{"compound": "hafnium zirconate", "space_group": "P-4m2", "system": "-1.6% uniaxial strain along [110]", "method": "MACE-MPA-0 (machine-learned potential)", "elastic strain energy [meV/atom]": 3.903, "uniaxial stress (tension positive) [GPa]": -6.772}
{"compound": "NaCuInGaO4", "space_group": "P3m1", "method": "DFT-r2SCAN", "computed energy gap [eV]": 0.00}